Simulation summary

When the (1 0 0) SrRhCoSi$_2$ surface in I$\bar{4}$m2 (4.0 Å film) is calculated with BLYP (remark: doubtful: it includes the strain energy of another functional's geometry), the surface energy is 1.2 J/m².
When the (1 1 0) WPd$_2$Ag surface in P4/mmm (5.9 Å film) is calculated with PBEsol, the surface energy is 2.1 J/m².
When the (0 1 0) TiAl surface in Pmma (17.4 Å film) is calculated with LDA (remark: doubtful: it includes the strain energy of another functional's geometry), the surface energy is 1.8 J/m².
We ran PBEsol on the (1 1 0) Sr$_2$ZnPAs surface in Cmc2$_1$ (8.2 Å film) and found that its surface energy is 0.9 J/m².
We ran r²SCAN on the (1 0 0) NaAlSi surface in P4/nmm (6.2 Å film) and found that its surface energy is 0.8 J/m².
When the (1 1 0) ordered Hf$_{0.5}$Zr$_{2.5}$In$_2$ surface in P4/mmm (4.4 Å film) is calculated with HSE06 (remark: doubtful: it includes the strain energy of another functional's geometry), the surface energy is 1.5 J/m².
When the (10$\bar{1}$0) In$_2$GaN$_3$ surface in P$\bar{3}$m1 (11.0 Å film) is calculated with PET-OMAD-S (machine-learned potential), the surface energy is 1.9 J/m².
When the (11$\bar{2}$0) ScInS$_2$ surface in P6$_3$/mmc (9.2 Å film) is calculated with HSE06, the surface energy is 0.6 J/m².
When the (10$\bar{1}$0) Y$_6$MnSn$_2$ surface in P$\bar{6}$2m (14.0 Å film) is calculated with optB88-vdW (remark: doubtful: it includes the strain energy of another functional's geometry), the surface energy is 1.2 J/m².
When the (1 0 0) SrPdAl$_3$ surface in I4mm (10.8 Å film) is calculated with r²SCAN, the surface energy is 1.1 J/m².
When the (11$\bar{2}$0) TaW$_2$MoN$_4$ surface in P$\bar{6}$m2 (7.1 Å film) is calculated with AM05 (remark: doubtful: it includes the strain energy of another functional's geometry), the surface energy is 3.0 J/m².
We ran PBEsol on the (0 0 1) LuBiO$_4$ surface in P2/c (8.1 Å film) and found that its surface energy is 1.2 J/m².